First-principles data

## TiAlN2 in I41/amd, tetragonal, Br interstitial, Br on the N site with the host atom pushed off it, p(HBr) = p(H2) = 1 bar, assuming no compound formation
r2SCAN results
remark: not checked against measurements; the small cell strains the interstitial, raising its energy
log10 of the solubility in Br atoms per host atom (100 °C): -148.5
log10 of the solubility in Br atoms per host atom (400 °C): -84.7
log10 of the solubility in Br atoms per host atom (800 °C): -55.1

## Ni2Al3 in P-3m1, trigonal, Br interstitial, host Ni forced off its site and replaced there by Br, exposed to 1 bar Br2 gas, compound formation suppressed
RPBE on rescaled r2SCAN geometries results
remark: not checked against measurements; the lowest interstitial has a host atom off its site, which may take a high barrier to reach
log10 of the solubility in Br atoms per host atom (100 °C): -48.8
log10 of the solubility in Br atoms per host atom (400 °C): -28.9
log10 of the solubility in Br atoms per host atom (800 °C): -19.6

## Ni in Fm-3m, cubic, vacancy-trapped bromine, ferromagnetic, equilibrium vacancy concentration, HBr and H2 at 1 bar each, assuming no compound formation
r2SCAN on rescaled RPBE geometries results
remark: not checked against measurements; this functional tends to overestimate metals' moments
log10 of the solubility in Br atoms per host atom (100 °C): -49.4
log10 of the solubility in Br atoms per host atom (400 °C): -29.3
log10 of the solubility in Br atoms per host atom (800 °C): -19.8